First-principles data

Al substituting for Ga in InGaAsSb (Pmn2₁, orthorhombic) (1 in 8) was studied in vdW-DF2, where its substitution energy E_sub equals -0.5 eV.

the hafnium zirconium molybdenum oxide HfZrMo₂O₁₀ (P1̄, triclinic) was studied in CHGNet 0.3.0+D3(BJ) (machine-learned potential), where its shear modulus (VRH average) equals 22.52 GPa, its Young's modulus E in the Hill approximation equals 56.91 GPa, its highest zone-center phonon frequency of the computed cell equals 909.8 1/cm, its ν_VRH equals 0.264, its polycrystalline longitudinal sound velocity equals 3.918 km/s and its vt (polycrystal) equals 2.219 km/s.

Within DFT-PBEsol, Os₄Si₃Ge (R3, rhombohedral) is found to have a ν_VRH of 0.340, a polycrystalline longitudinal sound velocity of 4.900 km/s, a vt (polycrystal) of 2.415 km/s and a θD from the mean sound velocity of 337.4 K.

A neutral As-on-Al antisite in Ga₆AlBAs₈ (Pm, monoclinic) (64-atom cell, from the pure elements) was studied in BEEF-vdW (remark: doubtful: it includes the strain energy of another functional's geometry), where its ΔEf equals 2.5 eV.

indium monobismuthide (P4/nmm, tetragonal) was studied in HSE12+SOC, where its electronic DOS in a window of about ±0.2 eV centered on the Fermi energy equals 0.146 states/eV per atom.

A neutral Cr vacancy in intermetallic Ta₂CrFe (Fm3̄m, cubic) (32-atom cell) was studied in DFT-PBEsol, where its electronic DOS in a window of about ±0.4 eV centered on the Fermi energy equals 0.678 states/eV per atom.

Within DFT-PBEsol, the lanthanum bismuth oxide LaBiO₄ (P2₁/c, monoclinic) is found to have a ΔEf of -2.1 eV per atom.

Within r2SCAN+rVV10, a neutral H interstitial in scandium iridium oxide Sc₆IrO₁₂ (R3̄, rhombohedral) (38-atom cell) is found to have a M_tot per cell of 5 μB and a largest local magnetic moment (spin contribution) of 1.309 μB.

Within hybrid DFT (HSE06), a neutral Si vacancy in orthorhombic TiNiSi (Pnma) (24-atom cell) is found to have an electronic DOS in a window of about ±0.4 eV centered on the Fermi energy of 0.380 states/eV per atom.

A neutral Y vacancy (next to 12 Ir, 1 Y and 3 Zr) in intermetallic Y₃ZrIr₈ (Cm, monoclinic) (36-atom cell, from the pure elements) was studied in r2SCAN+SOC (remark: doubtful: it includes the strain energy of another functional's geometry), where its ΔEf equals 3.4 eV.

Within GAM, the (110) surface of K2MnHgCl6 (P-1) (3.6 Å film) (remark: not the ground state) is found to have an electron affinity (EA) of 3.6 eV.

the tantalum iridium aluminum antimonide Ta₂Ir₂AlSb (I4̄2d, tetragonal) was studied in PET-MAD-S 1.6 (machine-learned potential), where its ΔEf equals -0.6 eV per atom.